Calculated properties

YbCu4Ag (F-43m); r²SCAN; CIE L* 80; a* (CIELAB colour) 4; b* coordinate in CIELAB colour space 1; C*ab 4
RbCu2CrS4 (Ama2); r²SCAN; Cr atomic magnetic moment μ(Cr) 1.31 μB